First-principles data

Crystal; Space group; Method; Result
Ba₃SnP₃; Pnma, orthorhombic; r²SCAN+rVV10; mean atomic volume 31.4 A^3/atom
Cs₂KLuAs₂; Ibam, orthorhombic; r²SCAN+rVV10; "Cs 5p PDOS per atom integrated over occupied states 5.9; Cs 5p-band center vs. VBM (occupied states) -9.65 eV; K 3p PDOS per atom integrated over occupied states 6.0; K 3p-band center vs. VBM (occupied states) -14.50 eV; Lu 5d PDOS per atom integrated over occupied states 2.0; Lu 4f PDOS per atom integrated over occupied states 14"
K₂BaCdBiSb; Pmc2₁, orthorhombic; r²SCAN+rVV10; "average Bader charge of K 0.72 e; average Bader charge of Ba 1.27 e; average Bader charge of Cd 0.10 e; average Bader charge of Bi -1.35 e; average Bader charge of Sb -1.47 e"
Cs₂AgMoCl₆; R3̄m, rhombohedral; r²SCAN+U+rVV10; "energy above the ground-state hull 0.0 meV atom⁻¹; ρ 4.02 g/cm³"